Simulation summary

Task: estimate the PBEsol result for neutral Pd on the Bi site in Ti2Pd2GaBi intermetallic in I-42d, tetragonal (24-atom cell, from the pure elements).
Answer: formation energy 1.89 eV

Q: What does optB88-vdW give for a neutral Cl vacancy in ZrBr2Cl in Amm2 (32-atom cell, from the pure elements) (remark: doubtful: it includes the strain energy of another functional's geometry)?
A: The formation energy is 4.49 eV.

Task: estimate the HSE06 result for the neutral I self-interstitial in lithium silver iodide LiAg3I4 in I-42m, tetragonal (32-atom cell, from the pure elements) (remark: doubtful: it includes the strain energy of another functional's geometry).
Answer: formation energy 1.75 eV

Task: estimate the PET-MAD-S 1.6 (machine-learned potential) result for a neutral In vacancy in Pd4Au3In2 intermetallic in C2/m, monoclinic (36-atom cell, from the pure elements).
Answer: formation energy 2.50 eV